{"formula": "ZnAlSbI", "sg": "P-3m1", "case": "(0001) surface", "xc": "HSE06, with the vacuum from r2SCAN+rVV10", "HSE06 ionisation potential (IP) [eV]": 4.41, "HSE06 electron affinity [eV]": 3.20}
{"formula": "(112) AcRuSi3 surface", "sg": "#107", "xc": "DFT-r2SCAN", "surface energy per unit area [J m⁻²]": 1.26}
{"formula": "diamond (C), doped with 10^17.4 cm⁻³ B, grown at 1100 °C", "xc": "VASP (PBEsol)", "remark": "an upper limit", "log10(compensating charge concentration [cm^-3])": 12}
{"formula": "FeTe2", "sg": "#205", "xc": "r2SCAN+rVV10", "largest local moment [μB]": 3.00, "spontaneous magnetization [T]": 0.00, "magnitude of the spin polarisation of the Fermi-level density of states [%]": 0.0, "ferromagnetic stabilization energy relative to the lowest competing magnetic order [meV per magnetic atom]": -31}
{"formula": "TiPt2Zn", "sg": "#225", "case": "neutral vacancy on the Zn sublattice, in the zinc-rich limit", "xc": "DFT-r2SCAN", "E_f [eV]": 1.46}
{"formula": "Cu2ZnSiS4", "sg": "Pc", "xc": "DFT-r2SCAN", "density ρ [g/cm³]": 4.04, "energy relative to competing phases [meV per atom]": -17, "E_coh per atom [eV per atom]": 3.90, "expt.": "Cu2ZnSiS4 (orthorhombic, Pmn21): density 3.964 g/cm³ (calculated from X-ray cell)"}
{"formula": "(110) Th2RuSnGe2 surface", "sg": "#44", "xc": "r2SCAN+rVV10", "surface energy per unit area [J m⁻²]": 1.13}
{"formula": "tin-doped Al39Ga9N48 subjected to +1% strain", "xc": "VASP (PBEsol, Makov-Payne)", "depth of the (+1/−1) charge-state transition level [eV]": 0.193, "effective U [eV]": -0.107, "photoionization energy [eV]": 1.35}
{"formula": "La2Rh2Br", "sg": "#194", "xc": "r2SCAN+rVV10", "volume per atom [Å³/atom]": 26.6}
{"formula": "Cu2HfBr6", "sg": "C2/m", "xc": "DFT-HSE06", "theoretical energy gap [eV]": 3.25}
{"formula": "Li2PdH6", "sg": "#225", "xc": "r2SCAN+rVV10", "density ρ [g/cm³]": 2.88, "energy relative to competing phases [meV per atom]": 47, "E_coh per atom [eV per atom]": 2.65}
{"formula": "CaAl2Ge2", "sg": "#164", "xc": "DFT-PBE", "E_form [eV per atom]": -0.39}
{"formula": "HoNiC", "sg": "#131", "xc": "DFT-r2SCAN", "volume per atom [Å³/atom]": 14.8}
{"formula": "LuZrF7", "sg": "P21212", "xc": "DFT-r2SCAN", "E_form [eV per atom]": -4.18}
{"formula": "Hg defect in Ga18In18N36 (layer thickness 10 nm)", "xc": "HSE06 configuration-coordinate curves", "electron capture barrier ΔE_b [eV]": 0.326}
{"formula": "LaPdGe", "sg": "#62", "xc": "DFT-r2SCAN", "total magnetic moment per atom [μB per atom]": 0.00}
{"formula": "Pt2O3Cl2", "sg": "#80", "xc": "DFT-r2SCAN", "volume per atom [Å³/atom]": 16.8}
{"formula": "surface with H3CO–Si(NH)(O)–O–Si–CCH dimers under +1% strain", "xc": "r2SCAN ΔSCF with a full core hole", "O 1s core-level shift [eV]": 0.01, "ΔE_B(Si 2p) of the right atom [eV]": 1.46}
{"formula": "KCl3", "sg": "#205", "xc": "r2SCAN+rVV10", "volume per atom [Å³/atom]": 28.1}
{"formula": "Mg2GaSbO6", "sg": "#146", "xc": "r2SCAN+rVV10", "energy relative to competing phases [meV per atom]": 26}
{"formula": "(120) orthorhombic perovskite BaTiO3 surface", "xc": "r2SCAN+rVV10", "surface energy per unit area [J m⁻²]": 1.66}
{"formula": "(001) SrB2C2 surface", "sg": "#127", "xc": "DFT-r2SCAN", "surface energy per unit area [J m⁻²]": 1.25}
{"formula": "AgAuS2", "sg": "#14", "xc": "DFT-HSE06", "theoretical lowest direct bandgap [eV]": 0.99, "theoretical energy gap including spin-orbit interaction [eV]": 0.56}
{"formula": "Tl2SnO3", "sg": "#63", "xc": "DFT-HSE06", "theoretical energy gap [eV]": 1.80}